Computed values

amorphous Si3N4 with 4.3 NH2 and 4.3 NH per 100 Å² of surface, reaction N-H* + HfCp(NMe2)3 → N-Hf(C5H5)(NMe2)2* + HNMe2 (HfCp(NMe2)3 = (cyclopentadienyl)tris(dimethylamido)hafnium) at a full inhibitor layer of CF3COOH (bound by CF3COOH + NH2* → C2O2F3* + NH3; 3.4 per nm²), less one molecule per cell,, A = 1.16 nm², P = 10 Pa by transition-state theory on ωB97M-V//r²SCAN+rVV10 (remark: not checked against measurements; an unconfirmed saddle; its edge-sharing tetrahedra may be unusually reactive; one patch of a glass that a learned potential made; the slab has a lower form; with estimated vibrations) => log10 of the net rate per site in s⁻¹, ignoring competing reactions (150 °C) -11.2, log10 of the net rate per site in s⁻¹, ignoring competing reactions (250 °C) -10.3, log10 of the net rate per site in s⁻¹, ignoring competing reactions (350 °C) -9.7
amorphous Al2O3 film surface with an areal OH density of 7.2/nm², reaction O-H* + MoOF4 → O-MoOF3* + HF at a full inhibitor layer of bis(dimethylamino)dimethylsilane (bound by SiMe2(NMe2)2 + H* → SiC4H12N* + C2H7N; 1.8 per nm²), A = 1.11 nm², P = 10 Pa by transition-state theory on optB88-vdW//r²SCAN+rVV10 (remark: not checked against measurements; a higher saddle may lie on the way; one patch of a glass that a learned potential made; the slab has a lower form; with estimated vibrations) => log10 of the net rate per site in s⁻¹, ignoring competing reactions (250 °C) 4.2, log10 of the net rate per site in s⁻¹, ignoring competing reactions (400 °C) 4.2, log10 of the net rate per site in s⁻¹, ignoring competing reactions (550 °C) 4.1
amorphous TiO2 with 4.1 OH per nm², reaction Ru(tmm)(CO)3 → Ru(tmm)(CO)2* + CO (Ru(tmm)(CO)3 = tricarbonyl(trimethylenemethane)ruthenium) at a full inhibitor layer of pyridine (bound by pyridine + H* → C5H6N*; 1.4 per nm²), 1.46 nm² cell, gas at 10 Pa by transition-state theory on HSE06-D3(BJ)//r²SCAN+rVV10 (remark: not checked against measurements; an unconfirmed saddle; one patch of a glass that a learned potential made; the reference layer relaxed to a lower form; the separated products may be too high; with estimated vibrations) => log10 of the net rate per site in s⁻¹, ignoring competing reactions (150 °C) -12.5, log10 of the net rate per site in s⁻¹, ignoring competing reactions (250 °C) -10.3, log10 of the net rate per site in s⁻¹, ignoring competing reactions (350 °C) -8.7
bare Cu(111), reaction Ru(dmbd)(CO)3 → Ru(CO)3* + dmbd* (Ru(dmbd)(CO)3 = tricarbonyl(2,3-dimethylbutadiene)ruthenium) at a full inhibitor layer of ethanol (bound by EtOH → C2H5O* + ½ H2; 4.7 per nm²), less one molecule per cell,, 1.48 nm² cell, gas at 10 Pa by transition-state theory on r²SCAN+rVV10 (remark: not checked against measurements; a by-product's leaving isn't counted; from a constrained structure, not a true saddle; the inhibitors move aside, over an unknown barrier; the product can fall back, so it assumes a further step that takes 1 s; with estimated vibrations) => log10 of the net rate per site in s⁻¹, ignoring competing reactions (150 °C) -4.5, log10 of the net rate per site in s⁻¹, ignoring competing reactions (250 °C) -6.4, log10 of the net rate per site in s⁻¹, ignoring competing reactions (350 °C) -7.7
bare W(110), reaction MoCl5 → MoCl4* + Cl* at a full inhibitor layer of bis(dimethylamino)dimethylsilane (bound by SiMe2(NMe2)2 → SiC4H12N* + C2H6N*; 1.3 per nm²), less one molecule per cell,, 1.48 nm² cell, gas at 10 Pa by transition-state theory on optB88-vdW//r²SCAN+rVV10 (remark: not checked against measurements; the product can fall back, so it assumes a further step that takes 1 s; with estimated vibrations) => log10 of the net rate per site in s⁻¹, ignoring competing reactions (250 °C) -0.6, log10 of the net rate per site in s⁻¹, ignoring competing reactions (400 °C) -0.3, log10 of the net rate per site in s⁻¹, ignoring competing reactions (550 °C) 0.0
amorphous SiO2 film surface with an areal OH density of 4.1/nm², reaction O-H* + HfI4 → O-HfI3* + HI at a full inhibitor layer of trimethoxy(propyl)silane (bound by Si(nPr)(OMe)3 + H* → SiC5H13O2* + CH4O; 2.8 per nm²), less one molecule per cell,, A = 1.45 nm², P = 10 Pa by transition-state theory on rev-vdW-DF2//r²SCAN+rVV10 (remark: not checked against measurements; one patch of a glass that a learned potential made; the slab has a lower form; with estimated vibrations) => log10 of the net rate per site in s⁻¹, ignoring competing reactions (150 °C) 3.9, log10 of the net rate per site in s⁻¹, ignoring competing reactions (250 °C) 3.6, log10 of the net rate per site in s⁻¹, ignoring competing reactions (350 °C) 3.0
pristine (100) surface of TiN, reaction RuO4 → RuO3* + O* at a full inhibitor layer of ethanethiol (bound by EtSH → C2H5S* + ½ H2; 5.0 per nm²), A = 1.78 nm², P = 10 Pa by transition-state theory on optB88-vdW//r²SCAN+rVV10 (remark: not checked against measurements; from a constrained structure, not a true saddle; other bonds change too; the adsorbed precursor is ionized, so this holds only at about one per cell; the inhibitors move aside, over an unknown barrier; with estimated vibrations) => log10 of the net rate per site in s⁻¹, ignoring competing reactions (150 °C) 4.3, log10 of the net rate per site in s⁻¹, ignoring competing reactions (250 °C) 4.3, log10 of the net rate per site in s⁻¹, ignoring competing reactions (350 °C) 4.2
bare Ru(0001), reaction Ru(chd)(CO)3 → Ru(chd)(CO)3* (between the inhibitors; Ru(chd)(CO)3 = tricarbonyl(1,3-cyclohexadiene)ruthenium) at a full inhibitor layer of butanal (bound by butanal → C4H7O* + ½ H2; 3.8 per nm²), less one molecule per cell,, 1.57 nm² cell, gas at 10 Pa by transition-state theory on rev-vdW-DF2//r²SCAN+rVV10 (remark: not checked against measurements; from a constrained structure, not a true saddle; the inhibitors move aside, over an unknown barrier; the top may be a constrained point on the way into the layer; with estimated vibrations) => log10 of the net rate per site in s⁻¹, ignoring competing reactions (150 °C) -5.6, log10 of the net rate per site in s⁻¹, ignoring competing reactions (250 °C) -5.2, log10 of the net rate per site in s⁻¹, ignoring competing reactions (350 °C) -4.9
clean molybdenum (110) surface, reaction MoO2Br2 → MoOBr2* + O* at a full inhibitor layer of acetylacetone (enol) (bound by Hacac → C5H7O2* + ½ H2; 3.3 per nm²), A = 1.54 nm², P = 10 Pa by transition-state theory on optB88-vdW//r²SCAN+rVV10 (remark: not checked against measurements; from a constrained structure, not a true saddle; its electronic state is in doubt; the adsorbed precursor is ionized, so this holds only at about one per cell; the product can fall back, so it assumes a further step that takes 1 s; the top may be a constrained point on the way into the layer; with estimated vibrations) => log10 of the net rate per site in s⁻¹, ignoring competing reactions (250 °C) -5.9, log10 of the net rate per site in s⁻¹, ignoring competing reactions (400 °C) -7.8, log10 of the net rate per site in s⁻¹, ignoring competing reactions (550 °C) -9.0
amorphous HfO2 with 6.7 OH per nm², reaction Hf(NMe2)4 → HfC8H24N4(H)* (in which the surface's O-H bond parts, with what it took from the surface in brackets; Hf(NMe2)4 = tetrakis(dimethylamido)hafnium) at a full inhibitor layer of ethanol (bound by EtOH + OH* → C2H5O* + H2O; 5.9 per nm²), less one molecule per cell,, 1.19 nm² cell, gas at 10 Pa by transition-state theory on r²SCAN+rVV10 (remark: not checked against measurements; a product has no bond to the surface, and might desorb; one patch of a glass that a learned potential made; the product can fall back, so it assumes a further step that takes 1 s; with estimated vibrations) => log10 of the net rate per site in s⁻¹, ignoring competing reactions (150 °C) -20.2, log10 of the net rate per site in s⁻¹, ignoring competing reactions (250 °C) -20.3, log10 of the net rate per site in s⁻¹, ignoring competing reactions (350 °C) -20.4
amorphous MoO3 with 4.1 OH/nm² (model of the native oxide on Mo), reaction [C2H3O2]* + Ru(tmm)(CO)3 → [C2H3O2]Ru(tmm)(CO)2* + CO (Ru(tmm)(CO)3 = tricarbonyl(trimethylenemethane)ruthenium) at a full inhibitor layer of acetic acid (bound by AcOH + OH* → C2H3O2* + H2O; 4.1 per nm²), less one molecule per cell,, A = 1.46 nm², P = 10 Pa by transition-state theory on optB88-vdW//r²SCAN+rVV10 (remark: not checked against measurements; a structure isn't fully relaxed; an unconfirmed saddle; one patch of a glass that a learned potential made; the reference layer relaxed to a lower form; with estimated vibrations) => log10 of the net rate per site in s⁻¹, ignoring competing reactions (150 °C) -13.3, log10 of the net rate per site in s⁻¹, ignoring competing reactions (250 °C) -10.9, log10 of the net rate per site in s⁻¹, ignoring competing reactions (350 °C) -9.2
Si(110):H with one Si–H bond per top-layer atom, reaction SiH4 → SiH3* + H* (opening one of the surface's Si-Si bonds), A = 1.25 nm², P = 10 Pa by transition-state theory on r²SCAN+rVV10 (remark: this method missed its lab check on sticking probabilities; the product can fall back, so it assumes a further step that takes 1 s; with estimated vibrations) => log10 of the net rate per site in s⁻¹, ignoring competing reactions (150 °C) -26.9, log10 of the net rate per site in s⁻¹, ignoring competing reactions (250 °C) -21.4, log10 of the net rate per site in s⁻¹, ignoring competing reactions (350 °C) -19.4, log10 of the net rate per site in s⁻¹, ignoring competing reactions (450 °C) -18.3
bare cubic TaN(100), distorted, reaction Mo(CO)6 → Mo(CO)5* + CO*, A = 1.54 nm², P = 10 Pa by transition-state theory on optB88-vdW//r²SCAN+rVV10 (remark: r2SCAN+rVV10 missed its lab check on sticking probabilities; a structure isn't fully relaxed; its electronic state is in doubt; the ideal slab's distortion is peculiar to this cell; the product can fall back, so it assumes a further step that takes 1 s; the saddle may be that of another motion) => log10 of the net rate per site in s⁻¹, ignoring competing reactions (150 °C) -3.6, log10 of the net rate per site in s⁻¹, ignoring competing reactions (250 °C) -2.7, log10 of the net rate per site in s⁻¹, ignoring competing reactions (350 °C) -2.1, log10 of the net rate per site in s⁻¹, ignoring competing reactions (450 °C) -1.7
amorphous Ta2O5 with 4.7 OH per nm², reaction O-H* + MoO2Cl2 → O-MoOCl2(OH)*, 1.27 nm² cell, gas at 10 Pa by transition-state theory on ωB97M-V//r²SCAN+rVV10 (remark: r2SCAN+rVV10 missed its lab check on sticking probabilities; a lower path may exist; a proton moves first, over the path's highest saddle; includes a surface proton's move; one patch of a glass that a learned potential made; other bonds change too; the product can fall back, so it assumes a further step that takes 1 s; the slab has a lower form) => log10 of the net rate per site in s⁻¹, ignoring competing reactions (150 °C) 1.5, log10 of the net rate per site in s⁻¹, ignoring competing reactions (250 °C) 1.2, log10 of the net rate per site in s⁻¹, ignoring competing reactions (350 °C) -0.8, log10 of the net rate per site in s⁻¹, ignoring competing reactions (450 °C) -2.6
clean cobalt (0001) surface, reaction HfCl4 → HfCl3* + Cl* at a full inhibitor layer of 3-hexyne (bound by hexyne → C6H9* + ½ H2; 3.4 per nm²), less one molecule per cell,, A = 1.47 nm², P = 10 Pa by transition-state theory on r²SCAN+rVV10 (remark: not checked against measurements; from a constrained structure, not a true saddle; the product can fall back, so it assumes a further step that takes 1 s; the top may be a constrained point on the way into the layer; with estimated vibrations) => log10 of the net rate per site in s⁻¹, ignoring competing reactions (150 °C) -2.9, log10 of the net rate per site in s⁻¹, ignoring competing reactions (250 °C) -4.8, log10 of the net rate per site in s⁻¹, ignoring competing reactions (350 °C) -6.0
native oxide of tungsten, modeled as amorphous WO3 with 4.1 OH per nm², reaction O-H* + MoOF4 → O-MoOF3* + HF, A = 1.46 nm², P = 10 Pa by transition-state theory on ωB97M-V//r²SCAN+rVV10 (remark: r2SCAN+rVV10 missed its lab check on sticking probabilities; an unconfirmed saddle; an upper limit; one patch of a glass that a learned potential made; with estimated vibrations) => log10 of the net rate per site in s⁻¹, ignoring competing reactions (150 °C) 4.1, log10 of the net rate per site in s⁻¹, ignoring competing reactions (250 °C) 3.7, log10 of the net rate per site in s⁻¹, ignoring competing reactions (350 °C) 3.3, log10 of the net rate per site in s⁻¹, ignoring competing reactions (450 °C) 3.0